Computed values

We ran r2SCAN on MoPt [Pmma] and found that its DOS within ~0.2 eV of E_F is 0.660 states/eV per atom and its average v_F is 4.002 10⁵ m/s.
When BaHSCl [P63mc] is calculated with r2SCAN, the min. optical phonon freq. at Γ (imag. as negative) is 44.73 cm⁻¹, the relative permittivity ε_r (electronic contribution, averaged over directions) is 3.104, the long-wavelength index of refraction (isotropic average) is 1.762 and the birefringence n_∥ − n_⊥ relative to the optic axis is -0.071.